Simulation summary

AlH$_3$Br(ads) → AlH$_2$Br(ads) + H(ads) on the W(110) surface by RPBE//rev-vdW-DF2 -> activation energy (E$_a$) relative to the adsorbed reactant state 0.04 eV
low-density amorphous structure of InGaZnO$_4$ at 5.24 grams per cubic centimetre, O atom (bonded to 2 In, 1 Ga and 1 Zn; 3.66 Å from the defect) at an O vacancy (charge +2; the missing O was bonded to 2 In and 1 Ga; nearest metals In at 2.4 Å, Ga at 2.5 Å, In at 2.6 Å, Ga at 3.2 Å and In at 3.4 Å) by LAK on r2SCAN geometries (remark: such values missed their lab check; a learned potential made the glass) -> ¹⁷O QCC (C_Q) -3.87 MHz